Calculated properties

Crystal & Symmetry & Case & Theory & Result & experimental value \\
\hline
SnZrSiGeO7 & P1 & - & HSE & calculated minimum direct band gap 4.187 eV & - \\
Zr3S2Se4 & R3 & +2% uniaxial strain along [0001] & LDA & calculated minimum direct band gap 1.023 eV & - \\
lead fluoride PbF3 & Fm-3m & on the lattice of SnF3 & SCAN+rVV10 & calculated minimum direct band gap 2.433 eV & - \\
radium strontium calcium bromide Ra2SrCaBr8 & C2/m & +3% uniaxial strain along [010] & HSE & calculated minimum direct band gap 5.290 eV; E_strain 1.311 meV atom⁻¹; uniaxial tensile stress (negative in compression) 0.403 GPa & - \\
Ga2SeS & R3m & +1% biaxial strain in the (0001) plane & HSE06+D3(BJ) & calculated minimum direct band gap 1.997 eV & - \\
rubidium sodium lithium selenide RbNaLi2Se2 & P4mm & - & HSE & calculated minimum direct band gap 2.956 eV & - \\
Ga3BN2P2 & P-4m2 & - & HSE & calculated minimum direct band gap 1.083 eV & - \\
GaIn3As2PSb & Cm & - & HSE12s & calculated minimum direct band gap 0.477 eV; harmonic average of the effective mass of holes over crystal directions 0.107 m0 & - \\
tetragonal BaWO4 & - & at 4.5 GPa & HSE & calculated minimum direct band gap 6.397 eV & - \\
WO3 & Pbcn & at 3 GPa & r2SCAN-L & calculated minimum direct band gap 1.794 eV & WO3 (P21/c) at ambient pressure: smallest direct gap = 3.5 eV (direct optical gap, photoelectrochemical) \\
CaCuTeF & P4/nmm & +1.5% biaxial strain in the (001) plane, other dimensions held & GGA-PBEsol & calculated minimum direct band gap 1.594 eV & - \\
indium gallium phosphide In2GaP3 & I-4m2 & - & evGW@r2SCAN & calculated minimum direct band gap 1.779 eV & - \\